First-principles data

At the B3LYP-D4/C-PCM with no outer waters level, the monocation [Fe(CN)₂(H₂O)₄]⁺ in water solution (octahedral, doublet, ligand bound by 2 C; ligand, in any protonation state: cyanide) shows a Fe-C(ligand) coordination bond length of 1.919 Å, a d_min(Fe–OH2) of 1.939 Å and a max. iron–water bond length r(Fe–Ow) of 2.014 Å.